Task: estimate the r2SCAN result for BiInAu₂ [R3̄m].
Answer: resistivity times mean free path along worst axis 9.38 ×10⁻¹⁶ Ω m²

Q: What does HSE06 give for AcAlTeO6 [P-31c]?
A: The computed band gap is 5.31 eV.

Q: What does r2SCAN give for Ir₄PrB₄ [P4₂/n]?
A: The mean interband ε2 from 800 to 2500 nm is 25.

Q: What does r2SCAN+rVV10 give for InGaP2S8 [P222]?
A: The quadrupole coupling size (Ga) is 14.1 MHz and the highest NQR line (Ga) is 8.00 MHz.

Task: estimate the r2SCAN result for Pt₃MoW [C2/m].
Answer: colour CIELAB (L*) 83, colour CIELAB (a*) 1, colour CIELAB (b*) 2 and colour CIELAB (C*) 2

Q: What does r2SCAN give for InNb₃Ta₂ [P4/mmm]?
A: The states at Fermi level with spin-orbit coupling is 0.77 per eV per atom.

Task: estimate the r2SCAN result for Ag2BrF2 [Immm].
Answer: electrons per atom (filled shells, Ag 4d) 9.7, band centre from the Fermi level (filled shells, Ag 4d) -2.34 eV, electrons per atom (filled shells, Br 4p) 5.3, band centre from the Fermi level (filled shells, Br 4p) -3.30 eV, electrons per atom (filled shells, F 2p) 5.7 and band centre from the Fermi level (filled shells, F 2p) -3.57 eV

Task: estimate the r2SCAN result for Fe₈Nb₃Mg [R3m].
Answer: magnetisation 1.13 T and spin polarisation at Fermi level 19 %

Task: estimate the r2SCAN+rVV10 result for KIn3I8 [C2/m].
Answer: computed least direct gap with spin-orbit coupling 2.13 eV

Task: estimate the r2SCAN result for τ-Ni₂₃B₆.
Answer: mean Bader basin volume (Ni) 10.2 Å³ and mean Bader basin volume (B) 7.0 Å³

Q: What does r2SCAN give for Pd₂LaSr [Amm2]?
A: The reflectance (450 nm) is 44 %, the reflectance (550 nm) is 42 %, the reflectance (633 nm) is 46 % and the reflectance (650 nm) is 47 %.

Q: What does r2SCAN give for SnRhCu₂ [P4/mmm]?
A: The computed band gap is 0.00 eV.

Q: What does r2SCAN+rVV10 give for C₁₆H₂₂N₂O₄S [P1]?
A: The electrons per atom (filled shells, N 2p) is 3.7, the band centre from the valence band top (filled shells, N 2p) is -4.75 eV, the electrons per atom (filled shells, S 3p) is 3.8 and the band centre from the valence band top (filled shells, S 3p) is -3.84 eV.

Task: estimate the HSE06 result for Ni₂V₂O₇ (nickel pyrovanadate) [C2/m].
Answer: computed band gap 3.23 eV

Task: estimate the r2SCAN result for Ni₇VSb₂As₂ [I4/mmm].
Answer: states at Fermi level with spin-orbit coupling 0.57 per eV per atom

Q: What does r2SCAN give for In₂TiSc [P4/mmm]?
A: The mean Bader charge (Sc) is 1.32 e, the mean Bader charge (Ti) is 0.78 e and the mean Bader charge (In) is -1.05 e.

Task: estimate the r2SCAN result for SnLiKF₆ [P3̄1c].
Answer: energy above hull 14 meV/atom, cohesive energy 4.19 eV/atom, density 3.29 g/cm³ and formation energy with spin-orbit coupling -2.973 eV/atom

Task: estimate the r2SCAN+rVV10 result for RbGeVSe₃ [P2₁/m].
Answer: mean electron effective mass 5.10 m_e

Q: What does r2SCAN+rVV10 shifted to the HSE06 gap give for C₂₁H₁₆OS [P1̄]?
A: The refractive index at long wavelengths is 1.89, the electronic permittivity is 3.57, the refractive index at 589 nm is 1.98, the birefringence at long wavelengths is 0.542, the birefringence at 589 nm is 0.683 and the Abbe number is 12.

Task: estimate the r2SCAN+rVV10 result for C₂₈H₂₆FeN₄O₁₈ [P1̄].
Answer: electrons per atom (filled shells, N 2p) 3.0, band centre from the Fermi level (filled shells, N 2p) -7.78 eV, electrons per atom (filled shells, H 1s) 0.5, band centre from the Fermi level (filled shells, H 1s) -8.23 eV, electrons per atom (filled shells, Fe 3d) 6.1 and band centre from the Fermi level (filled shells, Fe 3d) -4.64 eV

Q: What does r2SCAN give for MgZn2-type Re₂Er?
A: The interband ε2 (3 eV) is 17 and the interband ε2 (5 eV) is 10.

Q: What does r2SCAN give for Ca2Cu2Ga [C2/c]?
A: The nearest neighbours (Cu–Ga) is 2.53 Å and the nearest neighbours (Ca–Cu) is 2.98 Å.

Q: What does r2SCAN give for FeZr₅Sb₂ [I4/mcm]?
A: The nearest neighbours (Fe–Fe) is 2.76 Å, the nearest neighbours (Zr–Zr) is 2.76 Å, the nearest neighbours (Zr–Fe) is 2.81 Å and the nearest neighbours (Zr–Sb) is 2.91 Å.

Task: estimate the r2SCAN result for Co₄LaP₁₂ [Im3̄] (remark: metallic, and in good metals electrons carry most of the heat).
Answer: bulk over shear modulus 1.43, longitudinal sound speed 7.54 km/s, transverse sound speed 4.54 km/s, mean sound speed 5.02 km/s, Debye temperature 621 K and minimum lattice thermal conductivity 1.6 W/(m K)

Q: What does r2SCAN give for Pd₃B [P6₃22]?
A: The states at the Fermi level per eV per atom of its element (Pd 4d) is 0.25 and the states at the Fermi level per eV per atom of its element (B 2p) is 0.22.

Task: estimate the r2SCAN result for BaRb₄Ge₃O₉ [C2].
Answer: energy above hull 0.0 meV/atom, cohesive energy 4.57 eV/atom and density 4.46 g/cm³

Task: estimate the r2SCAN result for Zn₃Mo [Cmmm].
Answer: volume 14.4 Å³/atom

Task: estimate the r2SCAN+rVV10 result for Sn₃AsSCl [P2₁/m].
Answer: band centre from the Fermi level (filled shells, As 4p) -3.57 eV, electrons per atom (filled shells, S 3p) 4.6, band centre from the Fermi level (filled shells, S 3p) -4.16 eV, electrons per atom (filled shells, Cl 3p) 5.4 and band centre from the Fermi level (filled shells, Cl 3p) -4.61 eV

Q: What does r2SCAN give for Sn₂Nb₄C [Pbam]?
A: The states at the Fermi level is 0.48 per eV per atom.

Task: estimate the r2SCAN + spin-orbit coupling result for PtGeSe [Pca2₁].
Answer: valence spin splitting 57 meV and conduction spin splitting 81 meV

Task: estimate the r2SCAN result for ZrSc₃O [P4/mmm].
Answer: interband ε2 (0.5 eV) 42, interband ε2 (0.75 eV) 30, interband ε2 (1 eV) 27, interband ε2 (1.25 eV) 28, interband ε2 (1.5 eV) 19 and interband ε2 (2 eV) 14

Q: What does r2SCAN give for AlPt₄Sc₂La [R3̄m]?
A: The resistivity times mean free path along worst axis is 20.2 ×10⁻¹⁶ Ω m².